crystal; space group; system; functional; net spin moment [Bohr magnetons per atom]
L10 MnPd; P4/mmm, No. 123; -; DFT (PBEsol); 0.00
HMnO2; Cmcm, No. 63; -; LDA+U; 1.00
Mn3Fe3Pb2; P-6m2; -; DFT (r2SCAN); 2.04
Li2FeO3; Cmc21, No. 36; -; DFT (LDA); 0.00
Cr4AlSnC2; P-6m2, No. 187; biaxially strained by -2.4% in the (0001) plane; revTPSS; 0.09
ordered Fe3Sn0.5Si1.5Pb; P3m1, No. 156; -; r²SCAN+rVV10; 1.00
Ru2FePb; Fm-3m, No. 225; -; WC; 1.05
cubic perovskite KCrF3; -; P = 4 GPa; DFT (PBEsol); 0.80
Co2PtPd; Cmmm; spins ferromagnetic; DFT (PBE); 1.13
FePtNi6; Pmm2, No. 25; biaxially strained by +2% in the (010) plane; SCAN; 0.98
VSn3S8; P2/m, No. 10; [100] axis strained uniaxially by -1.5%; DFT (LDA); 0.06
CrNbSe4; -; sheet, +2.4% in-plane biaxial strain; DFT (PBEsol); 0.43